First-principles data

formula, space group, system, method, remark, result
cubic ordered BaHf0.25Zr0.75O3, #229, -, LDA, doubtful, harmonic average of the effective mass of holes over crystal directions 1.148 m_e
tetragonal ordered Hf0.5Zr0.5SnO4, #115, -, GW (G0W0@PBEsol), -, computed min. direct gap 4.970 eV
SrYCoO4, Cmmm, Amm2 order with 67% unlike pairs, PBEsol, -, enthalpy of formation -2.49 eV per atom
Ba2TiSnO6, Fm-3m, -, PBEsol, -, average volume per atom 13.3 Å³/atom
cubic Li2AgAl, #216, keeping the Li2AgIn lattice, PET-OMAD-S (machine-learned potential), -, Hill-averaged shear modulus GH 19.87 GPa; modulus of elasticity (Hill average) 49.13 GPa; elastic stiffness coefficient c11 42.42 GPa; elastic stiffness coefficient c12 25.43 GPa; elastic stiffness coefficient c44 34.67 GPa; Poisson's ratio (Hill) 0.237
orthorhombic SnSi2CGe2, #44, -1.2% isotropic strain within the (001) plane, PET-OMat-S (machine-learned potential), -, average volume per atom 19.4 Å³/atom
Zn4GeSiO8, I-4, -, PBE, doubtful, harmonic average of the effective mass of holes over crystal directions 3.000 m_e
orthorhombic MgAg2SiS4, #31, -, PBE, without LO-TO splitting, ω_max(Γ) 506 1/cm
As, -, "isolated sheet, in-plane εxx = εyy = +2%", PBEsol, doubtful, ΔE vs. the undeformed cell 7.661 meV per atom
BaSc2HfO6, P4/mmm, -, PBEsol, -, electron band mass 0.56 m_e
TlInN2, P3m1, -, PBEsol, without LO-TO splitting, ω_max(Γ) 550 1/cm
monoclinic SnGeBi2Te5, #8, uniaxially strained by +3.6% along [100], PET-MAD-S 1.6 (machine-learned potential), -, ΔE vs. the undeformed cell 4.847 meV per atom; uniaxial normal stress (compression negative) 0.902 GPa